Calculated properties

[ωB97M-V//ωB97X-D3(BJ)] gas-phase reaction Hf(MeCp)2(CH3)2 + cyclo[CH2SiH2CH2SiH2] → Hf(CH2SiH2CH2SiH2(cyclo[CHCHCHCHC(CH3)]))(MeCp)(CH3)2, second reactant: a molecular model of a carbosilane ring of two Si; surface modeled: a low-k organosilicate (remark: another of the model's groups binds in the highest saddle, which may lie too low): ratio of the Eckart tunneling-corrected to the uncorrected rate constant for the highest TS at 100 °C = 1, ratio of the Eckart tunneling-corrected to the uncorrected rate constant for the highest TS at 200 °C = 1, ratio of the Eckart tunneling-corrected to the uncorrected rate constant for the highest TS at 300 °C = 1, ratio of the Eckart tunneling-corrected to the uncorrected rate constant for the highest TS at 400 °C = 1
[ωB97M-V//ωB97X-D3(BJ)] the gas-phase protolysis SiH(CH3)(NH2)2 + NH3 → SiH(NH2)3 + CH4: ratio of the Eckart tunneling-corrected to the uncorrected rate constant for the highest TS at 100 °C = 4.2, ratio of the Eckart tunneling-corrected to the uncorrected rate constant for the highest TS at 200 °C = 2.2, ratio of the Eckart tunneling-corrected to the uncorrected rate constant for the highest TS at 300 °C = 1.7, ratio of the Eckart tunneling-corrected to the uncorrected rate constant for the highest TS at 400 °C = 1.4
[ωB97M-V//ωB97X-D3(BJ)] exchange reaction TaH₂Br₃(g) + AlH₃(g) → TaH₃Br₂(g) + AlH₂Br(g): ratio of the Eckart tunneling-corrected to the uncorrected rate constant for the highest TS at 100 °C = 1, ratio of the Eckart tunneling-corrected to the uncorrected rate constant for the highest TS at 200 °C = 1, ratio of the Eckart tunneling-corrected to the uncorrected rate constant for the highest TS at 300 °C = 1, ratio of the Eckart tunneling-corrected to the uncorrected rate constant for the highest TS at 400 °C = 1
[ωB97M-V//ωB97X-D3(BJ)] gas-phase proton-transfer reaction BI(CH₃)₂ + HI → BI₂CH₃ + CH₄: ratio of the Eckart tunneling-corrected to the uncorrected rate constant for the highest TS at 100 °C = 1.7, ratio of the Eckart tunneling-corrected to the uncorrected rate constant for the highest TS at 200 °C = 1.4, ratio of the Eckart tunneling-corrected to the uncorrected rate constant for the highest TS at 300 °C = 1.3, ratio of the Eckart tunneling-corrected to the uncorrected rate constant for the highest TS at 400 °C = 1.2
[ωB97M-V//ωB97X-D3(BJ)] protolytic ligand substitution of Al(CH₃)₂Cl(g) with CH₃CH(CH₃)OH(g) that produces Al(CH₃CH(CH₃)O)(CH₃)Cl(g) and releases CH₄(g): ratio of the Eckart tunneling-corrected to the uncorrected rate constant for the highest TS at 100 °C = 1, ratio of the Eckart tunneling-corrected to the uncorrected rate constant for the highest TS at 200 °C = 1, ratio of the Eckart tunneling-corrected to the uncorrected rate constant for the highest TS at 300 °C = 1, ratio of the Eckart tunneling-corrected to the uncorrected rate constant for the highest TS at 400 °C = 1
[ωB97M-V//ωB97X-D3(BJ)] exchange reaction SiH₂F₂(g) + AlH₃(g) → SiH₃F(g) + AlH₂F(g): ratio of the Eckart tunneling-corrected to the uncorrected rate constant for the highest TS at 100 °C = 1, ratio of the Eckart tunneling-corrected to the uncorrected rate constant for the highest TS at 200 °C = 1, ratio of the Eckart tunneling-corrected to the uncorrected rate constant for the highest TS at 300 °C = 1, ratio of the Eckart tunneling-corrected to the uncorrected rate constant for the highest TS at 400 °C = 1
[ωB97M-V//ωB97X-D3(BJ)] the gas-phase ligand exchange InCl3 + BBr3 → InBrCl2 + BBr2Cl: ratio of the Eckart tunneling-corrected to the uncorrected rate constant for the highest TS at 100 °C = 1, ratio of the Eckart tunneling-corrected to the uncorrected rate constant for the highest TS at 200 °C = 1, ratio of the Eckart tunneling-corrected to the uncorrected rate constant for the highest TS at 300 °C = 1, ratio of the Eckart tunneling-corrected to the uncorrected rate constant for the highest TS at 400 °C = 1
[ωB97M-V//ωB97X-D3(BJ)] gas-phase proton-transfer reaction W(CH₃)₄(OH)₂ + H₂O → W(CH₃)₃(OH)₃ + CH₄: ratio of the Eckart tunneling-corrected to the uncorrected rate constant for the highest TS at 100 °C = 3.2, ratio of the Eckart tunneling-corrected to the uncorrected rate constant for the highest TS at 200 °C = 2, ratio of the Eckart tunneling-corrected to the uncorrected rate constant for the highest TS at 300 °C = 1.6, ratio of the Eckart tunneling-corrected to the uncorrected rate constant for the highest TS at 400 °C = 1.4
[ωB97M-V//ωB97X-D3(BJ)] exchange reaction ReF₆(g) + AlH(CH₃)₂(g) → ReHF₅(g) + Al(CH₃)₂F(g): ratio of the Eckart tunneling-corrected to the uncorrected rate constant for the highest TS at 100 °C = 1, ratio of the Eckart tunneling-corrected to the uncorrected rate constant for the highest TS at 200 °C = 1, ratio of the Eckart tunneling-corrected to the uncorrected rate constant for the highest TS at 300 °C = 1, ratio of the Eckart tunneling-corrected to the uncorrected rate constant for the highest TS at 400 °C = 1
[ωB97M-V//ωB97X-D3(BJ)] the gas-phase protolysis Ta(CH3)3Cl2 + CH3SH → Ta(CH3S)(CH3)3Cl + HCl: ratio of the Eckart tunneling-corrected to the uncorrected rate constant for the highest TS at 100 °C = 1, ratio of the Eckart tunneling-corrected to the uncorrected rate constant for the highest TS at 200 °C = 1, ratio of the Eckart tunneling-corrected to the uncorrected rate constant for the highest TS at 300 °C = 1, ratio of the Eckart tunneling-corrected to the uncorrected rate constant for the highest TS at 400 °C = 1
[ωB97M-V//ωB97X-D3(BJ)] gas-phase ligand exchange Rh(acac)(cod) + Al(CH3)2Cl → Rh(cod)Cl + Al(acac)(CH3)2, acac: acetylacetonate, cod: 1,5-cyclooctadiene: ratio of the Eckart tunneling-corrected to the uncorrected rate constant for the highest TS at 100 °C = 1, ratio of the Eckart tunneling-corrected to the uncorrected rate constant for the highest TS at 200 °C = 1, ratio of the Eckart tunneling-corrected to the uncorrected rate constant for the highest TS at 300 °C = 1, ratio of the Eckart tunneling-corrected to the uncorrected rate constant for the highest TS at 400 °C = 1
[ωB97M-V//ωB97X-D3(BJ)] the gas-phase oxidative addition Ru(CH2CHCH2)2 + CH3CH2I → Ru(CH2CHCH2)2(C2H5)I: ratio of the Eckart tunneling-corrected to the uncorrected rate constant for the highest TS at 100 °C = 1, ratio of the Eckart tunneling-corrected to the uncorrected rate constant for the highest TS at 200 °C = 1, ratio of the Eckart tunneling-corrected to the uncorrected rate constant for the highest TS at 300 °C = 1, ratio of the Eckart tunneling-corrected to the uncorrected rate constant for the highest TS at 400 °C = 1
[ωB97M-V//ωB97X-D3(BJ)] the gas-phase insertion MoCp2Cl2 + SiH2 → Mo(SiH2Cl)Cp2Cl (remark: spin-contaminated): ratio of the Eckart tunneling-corrected to the uncorrected rate constant for the highest TS at 100 °C = 1, ratio of the Eckart tunneling-corrected to the uncorrected rate constant for the highest TS at 200 °C = 1, ratio of the Eckart tunneling-corrected to the uncorrected rate constant for the highest TS at 300 °C = 1, ratio of the Eckart tunneling-corrected to the uncorrected rate constant for the highest TS at 400 °C = 1
[ωB97M-V//ωB97X-D3(BJ)] abstraction SiH₃N(CH₃)₂(g) + CF₃(g) → SiH₃N(CH₂)(CH₃)(g) + CHF₃(g): ratio of the Eckart tunneling-corrected to the uncorrected rate constant for the highest TS at 100 °C = 2.3, ratio of the Eckart tunneling-corrected to the uncorrected rate constant for the highest TS at 200 °C = 1.7, ratio of the Eckart tunneling-corrected to the uncorrected rate constant for the highest TS at 300 °C = 1.5, ratio of the Eckart tunneling-corrected to the uncorrected rate constant for the highest TS at 400 °C = 1.3
[ωB97M-V//ωB97X-D3(BJ)] gas-phase reaction VOCl₃ + HN(CH₃)₂ → VO(N(CH₃)₂)Cl₂ + HCl: ratio of the Eckart tunneling-corrected to the uncorrected rate constant for the highest TS at 100 °C = 1.9, ratio of the Eckart tunneling-corrected to the uncorrected rate constant for the highest TS at 200 °C = 1.5, ratio of the Eckart tunneling-corrected to the uncorrected rate constant for the highest TS at 300 °C = 1.3, ratio of the Eckart tunneling-corrected to the uncorrected rate constant for the highest TS at 400 °C = 1.2
[ωB97M-V//ωB97X-D3(BJ)] protolytic ligand substitution of AlH(CH₃)₂(g) with HN(CH₃)₂(g) that produces Al(N(CH₃)₂)(CH₃)₂(g) and releases H₂(g): ratio of the Eckart tunneling-corrected to the uncorrected rate constant for the highest TS at 100 °C = 1, ratio of the Eckart tunneling-corrected to the uncorrected rate constant for the highest TS at 200 °C = 1, ratio of the Eckart tunneling-corrected to the uncorrected rate constant for the highest TS at 300 °C = 1, ratio of the Eckart tunneling-corrected to the uncorrected rate constant for the highest TS at 400 °C = 1
[ωB97M-V//ωB97X-D3(BJ)] reaction CpIn(g) + HCl(g) → InCl(g) + C5H6(g): ratio of the Eckart tunneling-corrected to the uncorrected rate constant for the highest TS at 100 °C = 1.1, ratio of the Eckart tunneling-corrected to the uncorrected rate constant for the highest TS at 200 °C = 1, ratio of the Eckart tunneling-corrected to the uncorrected rate constant for the highest TS at 300 °C = 1, ratio of the Eckart tunneling-corrected to the uncorrected rate constant for the highest TS at 400 °C = 1
[ωB97M-V//ωB97X-D3(BJ)] vapor-phase protonolysis MeCpRh(chd) + PH₃ → Rh(PH₂)(chd) + MeCpH, MeCpH: 1-methylcyclopentadiene, chd: 1,3-cyclohexadiene: ratio of the Eckart tunneling-corrected to the uncorrected rate constant for the highest TS at 100 °C = 1, ratio of the Eckart tunneling-corrected to the uncorrected rate constant for the highest TS at 200 °C = 1, ratio of the Eckart tunneling-corrected to the uncorrected rate constant for the highest TS at 300 °C = 1, ratio of the Eckart tunneling-corrected to the uncorrected rate constant for the highest TS at 400 °C = 1
[ωB97M-V//ωB97X-D3(BJ)] gas-phase abstraction Rh(MeCp)(chd) + OH → Rh(cyclo[CH2CHCHCHCHCH])(MeCp) + H2O, chd: 1,3-cyclohexadiene: ratio of the Eckart tunneling-corrected to the uncorrected rate constant for the highest TS at 100 °C = 1, ratio of the Eckart tunneling-corrected to the uncorrected rate constant for the highest TS at 200 °C = 1, ratio of the Eckart tunneling-corrected to the uncorrected rate constant for the highest TS at 300 °C = 1, ratio of the Eckart tunneling-corrected to the uncorrected rate constant for the highest TS at 400 °C = 1
[ωB97M-V//ωB97X-D3(BJ)] gas-phase reaction WCl5 + SiH3OH → W(OSiH3)Cl4 + HCl, second reactant: a molecular model of a lone silanol, in its smallest model; surface modeled: silica: ratio of the Eckart tunneling-corrected to the uncorrected rate constant for the highest TS at 100 °C = 1, ratio of the Eckart tunneling-corrected to the uncorrected rate constant for the highest TS at 200 °C = 1, ratio of the Eckart tunneling-corrected to the uncorrected rate constant for the highest TS at 300 °C = 1, ratio of the Eckart tunneling-corrected to the uncorrected rate constant for the highest TS at 400 °C = 1
[ωB97M-V//ωB97X-D3(BJ)] the gas-phase oxidative addition WCp2 + PH3 → WH(PH2)Cp2: Eckart transmission coefficient κ at 100 °C (highest TS, triplet pathway) = 1.5, Eckart transmission coefficient κ at 200 °C (highest TS, triplet pathway) = 1.3, Eckart transmission coefficient κ at 300 °C (highest TS, triplet pathway) = 1.2, Eckart transmission coefficient κ at 400 °C (highest TS, triplet pathway) = 1.1
[ωB97M-V//ωB97X-D3(BJ)] gas-phase oxidative addition of SiH₂Cl₂ to (acetylacetonato)(1,5-cyclooctadiene)iridium, giving Ir(SiH₂Cl)(acac)(cod)Cl, acac: acetylacetonate, cod: 1,5-cyclooctadiene: ratio of the Eckart tunneling-corrected to the uncorrected rate constant for the highest TS at 100 °C = 1, ratio of the Eckart tunneling-corrected to the uncorrected rate constant for the highest TS at 200 °C = 1, ratio of the Eckart tunneling-corrected to the uncorrected rate constant for the highest TS at 300 °C = 1, ratio of the Eckart tunneling-corrected to the uncorrected rate constant for the highest TS at 400 °C = 1
[ωB97M-V//ωB97X-D3(BJ)] protolytic ligand substitution of PtF₆(g) with (CH₃)₃CNH₂(g) that produces Pt((CH₃)₃CNH)F₅(g) and releases HF(g): ratio of the Eckart tunneling-corrected to the uncorrected rate constant for the highest TS at 100 °C = 1, ratio of the Eckart tunneling-corrected to the uncorrected rate constant for the highest TS at 200 °C = 1, ratio of the Eckart tunneling-corrected to the uncorrected rate constant for the highest TS at 300 °C = 1, ratio of the Eckart tunneling-corrected to the uncorrected rate constant for the highest TS at 400 °C = 1
[ωB97M-V//ωB97X-D3(BJ)] gas-phase proton-transfer reaction RuCl₂(CO)₃ + HI → RuClI(CO)₃ + HCl: ratio of the Eckart tunneling-corrected to the uncorrected rate constant for the highest TS at 100 °C = 1, ratio of the Eckart tunneling-corrected to the uncorrected rate constant for the highest TS at 200 °C = 1, ratio of the Eckart tunneling-corrected to the uncorrected rate constant for the highest TS at 300 °C = 1, ratio of the Eckart tunneling-corrected to the uncorrected rate constant for the highest TS at 400 °C = 1